{"formula": "MnFe6Pt intermetallic", "sg": "Cmmm", "xc": "PET-OMat-S (machine-learned potential)", "lowest Γ-point phonon frequency excluding acoustic modes (imaginary reported as negative) [cm⁻¹]": 120.1}
{"formula": "Cd2ZnTe3 (cadmium zinc telluride)", "sg": "Cm", "xc": "PET-MAD-S 1.6 (machine-learned potential)", "bulk modulus B [GPa]": 40}
{"formula": "NiAs-type magnesium telluride", "sg": "P63/mmc", "experiment": "MgTe (β, wurtzite, P63mc): static permittivity 6.1", "xc": "r2SCAN meta-GGA", "static relative permittivity": 18.4}
{"formula": "Cd2HgTe3 (cadmium mercury telluride)", "sg": "P3m1", "xc": "PBE0", "computed minimum direct band gap [eV]": 1.393}
{"formula": "GeBi2Te4", "case": "sheet, +1% biaxial strain in its plane", "xc": "r²SCAN+SOC", "remark": "doubtful", "electron work function [eV]": 5.28}
{"formula": "PtNiSi2", "sg": "Pmc21", "case": "+1.6% biaxial strain in the (010) plane", "xc": "DFT (PBE)", "unit-cell edge length a [Å]": 3.556, "length of lattice vector b [Å]": 11.53, "c-axis length [Å]": 5.488, "calculated density [g/cm^3]": 9.154, "mean distance to the closest neighbouring atom [Å]": 2.362, "shortest Ni–X distance (X in the first shell) [Å]": 2.336}
{"formula": "Ca2LaRuO6", "sg": "R-3", "xc": "DFT (PBE)", "electron band mass [m0]": 0.92}
{"formula": "CoAg", "sg": "P2/m", "xc": "DFT (PBE)", "net magnetic moment μ [μ_B/atom]": 0.84}
{"formula": "Au3CdSn intermetallic", "sg": "P3m1", "case": "[11-20], [0001] shear strain component = +3.6%", "xc": "DFT (PBEsol)", "mean distance to the closest neighbouring atom [Å]": 2.763}
{"formula": "ScNbN2O", "sg": "Cmmm", "case": "under uniaxial strain of -1% in the [010] direction", "xc": "PET-OMAD-S (machine-learned potential)", "energy relative to the unstrained structure [meV atom⁻¹]": 0.701, "axial stress under uniaxial loading (tensile positive) [GPa]": -1.314}
{"formula": "zirconium silicon telluride", "sg": "P4/nmm", "xc": "PBE+D3(BJ)", "lowest Γ-point phonon frequency excluding acoustic modes (imaginary reported as negative) [cm⁻¹]": 91.33}
{"formula": "BiSbSeTe2", "sg": "Pm", "case": "+3% shear strain between [010] and [100]", "xc": "HSE06@PBE", "remark": "doubtful: the gap is so narrow that the bands may be crossed or inverted", "computed minimum direct band gap [eV]": 0.088}
{"formula": "ordered Sc0.25Al0.75N", "sg": "Pm-3m", "xc": "PET-MAD-S 1.6 (machine-learned potential)", "formation energy [eV atom⁻¹]": -1.52}
{"formula": "Zn3S2Se", "sg": "P3m1", "case": "biaxial ε_∥ = +2%, (0001) plane", "xc": "DFT (PBEsol)", "energy relative to the unstrained structure [meV atom⁻¹]": 6.570, "direction-averaged in-plane stress σ_ip (positive for tension) [GPa]": 2.800}
{"formula": "InAlN2", "sg": "P3m1", "case": "+1.5% biaxial strain in the (0001) plane", "xc": "DFT (PBE)", "unit-cell edge length a [Å]": 3.386, "c-axis length [Å]": 5.454, "calculated density [g/cm^3]": 5.206, "mean distance to the closest neighbouring atom [Å]": 1.978, "shortest N–X distance (X in the first shell) [Å]": 1.879, "maximum first-shell bond length around nitrogen [Å]": 2.208}
{"formula": "KLaHf2O6", "sg": "P4/mmm", "xc": "MACE-MPA-0 (machine-learned potential)", "atomic volume [Å^3/atom]": 14.0}